DFT results

1. W in Im-3m, random substitution of tungsten by molybdenum, defect-to-lattice-site ratio 12.0:100: DFT (PBEsol) shortest Mo–Mo distance 2.72 angstrom, smallest separation between any molybdenum atom and its nearest tungsten neighbour 2.71 angstrom, shortest W–W distance 2.71 angstrom